Within HSE06, a complex of Sc substituting for Mg and Sc substituting for Mg in magnesium oxide (charge 0, spin 1, about D2h symmetry, nucleus: Mg with 6 O at 2.08 to 2.15 Å, 2.95 Å from the atom with the most spin, mean of 4 alike) (remark: the isotropic part lacks core polarization) is found to have a principal ²⁵Mg hyperfine value (smallest in size) of 0.12 MHz, a principal ²⁵Mg hyperfine value (middle in size) of 0.18 MHz and a principal ²⁵Mg hyperfine value (largest in size) of -0.57 MHz.